Calculated properties

K2CeUTe4 in P2/m; r2SCAN+rVV10; mean Bader charge (K) 0.79 e; mean Bader charge (Ce) 1.72 e; mean Bader charge (U) 1.73 e; mean Bader charge (Te) -1.26 e
C11H6Li2N6O in Ima2; r2SCAN+rVV10; mean Bader charge (Li) 0.91 e; mean Bader charge (C) 0.66 e; mean Bader charge (O) -1.27 e; mean Bader charge (N) -1.38 e; mean Bader charge (H) 0.07 e